{"compound": "T-phase (P42/nmc) HfO2 (101) film with 5 layers of metal ions and vacuum on both sides", "system": "indexed on a 3.6 × 3.6 × 5.2 Å cell, with 1 H2O taken up on each face per 45 Å² cell", "method": "r²SCAN+rVV10", "remark": "not checked against measurements; the bare film is only metastable; sensitive to the arrangement of H", "change in ionisation energy from the bare film (from the bulk band edge, mean of both faces) [eV]": -0.45}